Calculated properties

With r2SCAN+D3(BJ)-ATM, we obtain for Sr3CaCl8 [I4/mmm] a ΔHf of -2.9 eV atom⁻¹.